- Ba3SnN in Pm-3m: r²SCAN+rVV10 ρ_calc 5.44 g/cm^3, atomization energy per atom 3.71 eV per atom, density of states at the Fermi level 1.19 per eV per atom
- NaSr2OsTc2O9 in #147: r²SCAN ρ_calc 6.74 g/cm^3, atomization energy per atom 5.48 eV per atom
- VF3 in P21/c: r²SCAN ρ_calc 3.62 g/cm^3, decomposition energy (negative if stable) 42 meV per atom, atomization energy per atom 5.07 eV per atom [measured: VF3 (R-3c): cohesive energy 5.09 eV per atom (heats of formation); VF3 (rhombohedral, R-3c): density 3360 kg/m³]
- YbAuGe in #194: GGA-PBE ρ_calc 11.38 g/cm^3, decomposition energy (negative if stable) 43 meV per atom, atomization energy per atom 3.52 eV per atom, density of states at the Fermi level 0.83 per eV per atom
- CaPd3P in #41: r²SCAN+rVV10 ρ_calc 7.37 g/cm^3, decomposition energy (negative if stable) -5 meV per atom, atomization energy per atom 4.65 eV per atom, density of states at the Fermi level 0.29 per eV per atom
- AcSnN in #14: r²SCAN+rVV10 ρ_calc 8.14 g/cm^3, decomposition energy (negative if stable) -4 meV per atom, atomization energy per atom 4.94 eV per atom, density of states at the Fermi level 0.02 per eV per atom
- NiU3O10 in #2: r²SCAN+U ρ_calc 7.70 g/cm^3, decomposition energy (negative if stable) -19 meV per atom
- half-Heusler HfIrSb in F-43m: GGA-PBE ρ_calc 12.84 g/cm^3, atomization energy per atom 6.37 eV per atom
- K4AuTlSn3 in Cc: r²SCAN ρ_calc 4.43 g/cm^3, decomposition energy (negative if stable) 66 meV per atom, atomization energy per atom 2.39 eV per atom
- KY2CuS4 in #12: r²SCAN ρ_calc 3.69 g/cm^3, atomization energy per atom 4.98 eV per atom, density of states at the Fermi level 0.043 per eV per atom
- CNCl in Pmmn: r²SCAN+rVV10 ρ_calc 1.79 g/cm^3, decomposition energy (negative if stable) 460 meV per atom, atomization energy per atom 4.29 eV per atom
- CaRh3Ge2 in #191: r²SCAN ρ_calc 8.03 g/cm^3, atomization energy per atom 5.12 eV per atom, density of states at the Fermi level 0.36 per eV per atom